{"compound": "reaction MoCl2Br(g) + e⁻ → MoCl2⁺(g) + Br(g) + 2e⁻", "method": "PBE0-D3(BJ)//ωB97X-D3(BJ)", "remark": "not checked against measurements", "thermochemical threshold energy at 0 K [eV]": 11.99}
{"compound": "process PbCl4(g) + e⁻ → PbCl3(g) + Cl⁺(g) + 2e⁻", "method": "r2SCAN-D4//ωB97X-D3(BJ)", "remark": "not checked against measurements", "thermochemical threshold energy at 0 K [eV]": 15.46}
{"compound": "dissociative (e,2e) reaction of gas-phase LaCl yielding La⁺ and atomic Cl", "method": "PBE0-D3(BJ)//ωB97X-D3(BJ)", "remark": "not checked against measurements; a ground state's spin is unsure; an atom's spin-orbit lowering may be too small", "thermochemical threshold energy at 0 K [eV]": 10.58}
{"compound": "the gas-phase dissociative electron attachment e⁻ + CF3CH2CF3 → CF3CH2 + CF3⁻", "system": "parent molecule: 1,1,1,3,3,3-hexafluoropropane", "method": "PBE0-D3(BJ)//ωB97X-D3(BJ)", "remark": "not checked against measurements", "thermochemical threshold energy at 0 K [eV]": 2.49}
{"compound": "gas-phase ion-pair formation e⁻ + AlMe(OtBu) → AlMe⁺ + OtBu⁻ + e⁻", "method": "r2SCAN-D4//ωB97X-D3(BJ)", "remark": "not checked against measurements", "thermochemical threshold energy at 0 K [eV]": 9.43}
{"compound": "reaction Fe(CO)2(g) + e⁻ → Fe(CO)⁻(g) + CO⁺(g) + e⁻", "method": "ωB97M-V//ωB97X-D3(BJ)", "remark": "not checked against measurements; spin-contaminated", "thermochemical threshold energy at 0 K [eV]": 14.70}
{"compound": "gas-phase dissociative electron attachment e⁻ + GaCl(OiPr) → Ga(OiPr) + Cl⁻", "method": "r2SCAN-D4//ωB97X-D3(BJ)", "remark": "not checked against measurements", "thermochemical threshold energy at 0 K [eV]": -1.18}
{"compound": "gas-phase dissociative ionization e⁻ + Ni(CO)2(thf) → Ni(CO)2 + THF⁺ + 2 e⁻", "system": "thf: tetrahydrofuran", "method": "B2GP-PLYP-D3(BJ)//ωB97X-D3(BJ)", "remark": "not checked against measurements", "thermochemical threshold energy at 0 K [eV]": 10.45}
{"compound": "the gas-phase dissociative ionization e⁻ + SnMe2(OMe) → SnMe(OMe) + CH3⁺ + 2 e⁻", "method": "ωB97M-V//ωB97X-D3(BJ)", "remark": "not checked against measurements", "thermochemical threshold energy at 0 K [eV]": 10.99}
{"compound": "gas-phase dissociative ionization e⁻ + GaMe(SH) → GaMe + SH⁺ + 2 e⁻", "method": "B2GP-PLYP-D3(BJ)//ωB97X-D3(BJ)", "remark": "not checked against measurements", "thermochemical threshold energy at 0 K [eV]": 12.34}
{"compound": "gas-phase dissociative ionization e⁻ + Hf(NHMe)(OMe)3 → Hf(OMe)3 + NHMe⁺ (rearranged) + 2 e⁻", "method": "r2SCAN-D4//ωB97X-D3(BJ)", "remark": "not checked against measurements", "thermochemical threshold energy at 0 K [eV]": 10.11}
{"compound": "gas-phase dissociative ionization e⁻ + Ta(O)Me2 → Ta(O)Me + CH3⁺ + 2 e⁻", "method": "ωB97M-V//ωB97X-D3(BJ)", "remark": "not checked against measurements; spin-contaminated", "thermochemical threshold energy at 0 K [eV]": 13.11}
{"compound": "gas-phase dissociative ionization e⁻ + SiH3CH2SiH2Me → SiH3CH2SiHCH3 + H⁺ + 2 e⁻", "system": "parent molecule: 1,3-disilabutane", "method": "r2SCAN-D4//ωB97X-D3(BJ)", "remark": "not checked against measurements", "thermochemical threshold energy at 0 K [eV]": 17.34}
{"compound": "electron attachment to an isolated Ir(CO)(PF3) molecule with dissociation into neutral Ir(CO) and the PF3⁻ anion", "method": "CCSD(T)//ωB97X-D3(BJ)", "remark": "not checked against measurements", "thermochemical threshold energy at 0 K [eV]": 2.27}
{"compound": "gas-phase ion-pair formation e⁻ + HfCl3(dmp) → HfCl3⁻ + dmp⁺ (rearranged) + e⁻", "system": "dmp: 3-dimethylaminopropyl", "method": "r2SCAN-D4//ωB97X-D3(BJ)", "remark": "not checked against measurements", "thermochemical threshold energy at 0 K [eV]": 7.90}
{"compound": "process RuO4(g) + e⁻ → RuO3(g) + O⁺(g) + 2e⁻", "method": "ωB97M-V//ωB97X-D3(BJ)", "remark": "not checked against measurements", "thermochemical threshold energy at 0 K [eV]": 17.05}